Q: What does r2SCAN give for Fe substituting for Au in Ni4AuS8 in F-43m (1 in 4)?
A: The lattice constant a is 9.569 Å, the mean distance from the doped site to its 4 nearest neighbours is 2.083 Å and the change in volume per atom is -2.102 %.

Task: estimate the rVV10 result for arsenic at the selenium position (site 1 of 3) in SeS in P1 (1 of 12 replaced).
Answer: lattice constant a 4.147 Å, lattice constant b 4.166 Å, lattice constant c 9.767 Å, mean distance from the doped site to its 2 nearest neighbours 2.455 Å and change in volume per atom -1.385 %

Task: estimate the r2SCAN result for CsSiP2O7F in P21.
Answer: lattice constant a 4.561 Å, lattice constant b 8.077 Å and lattice constant c 9.638 Å

Task: estimate the HSE06+D3 result for Ga2TeS in P-3m1.
Answer: lattice constant a 3.837 Å, lattice constant c 16.34 Å, density 4.768 g/cm³, mean distance to the nearest neighbour 2.465 Å and mean spacing of the layers 8.169 Å

Q: What does r2SCAN+D3(BJ) give for TaSn3SSe7 in Pm?
A: The lattice constant a is 6.167 Å, the lattice constant b is 3.716 Å, the lattice constant c is 13.38 Å, the density is 6.077 g/cm³, the mean distance to the nearest neighbour is 2.626 Å and the β of the conventional cell is 90.43 °.

Q: What does r2SCAN+D3(BJ) give for strontium at the indium position (3-fold site) in In3Se4 in R-3m (1 of 12 replaced)?
A: The lattice constant a is 4.028 Å, the lattice constant c is 38.67 Å, the mean distance from the doped site to its 3 nearest neighbours is 2.920 Å and the change in volume per atom is 2.762 %.

Q: What does r2SCAN give for Sr2Ag2PBi in P3m1?
A: The lattice constant a is 4.683 Å and the lattice constant c is 8.505 Å.

Q: What does PBEsol give for aluminum at the platinum position (11-fold site) in Pt2Si in P31m (1 of 18 replaced)?
A: The lattice constant a is 6.565 Å, the lattice constant c is 3.484 Å and the change in volume per atom is 0.384 %.

Q: What does HSE06 give for VOF in Pnma?
A: The lattice constant a is 7.087 Å, the lattice constant b is 3.238 Å and the lattice constant c is 5.152 Å.

Q: What does r2SCAN give for TaNi6Ga in P4/mmm?
A: The lattice constant a is 3.597 Å and the lattice constant c is 7.114 Å.

Q: What does r2SCAN give for In3Ga2AlAs6 in P1?
A: The lattice constant a is 5.874 Å, the lattice constant b is 7.227 Å and the lattice constant c is 8.333 Å.

Task: estimate the r2SCAN+rVV10 result for chromium at the molybdenum position in ε-MoO3 (1 of 8 replaced).
Answer: lattice constant a 3.921 Å, lattice constant b 3.639 Å, lattice constant c 7.051 Å, mean distance from the doped site to its 4 nearest neighbours 1.714 Å and change in volume per atom -0.962 %

Q: What does r2SCAN give for cadmium at the vanadium position in Cu3Au-type VIr3 (1 of 8 replaced)?
A: The lattice constant a is 3.825 Å, the mean distance from the doped site to its 12 nearest neighbours is 2.780 Å and the change in volume per atom is 1.248 %.

Q: What does PBEsol give for a (110) film of Rb2MnCu2Te4 (about 8 Å thick (on the ordered crystal's own axes))?
A: The lattice constant a is 7.020 Å, the lattice constant b is 10.26 Å, the mean distance to the nearest neighbour is 2.741 Å and the height between the outermost atoms is 8.318 Å.

Q: What does HSE06 give for S substituting for O (site 4 of 4) in La2ZnO4 in C2/m (4.17% S)?
A: The lattice constant a is 14.11 Å, the lattice constant b is 3.823 Å, the lattice constant c is 9.997 Å, the mean distance from the doped site to its nearest neighbour is 2.225 Å and the change in volume per atom is 1.601 %.

Q: What does r2SCAN give for Sc4Ge3 in I-43d?
A: The lattice constant a is 8.256 Å.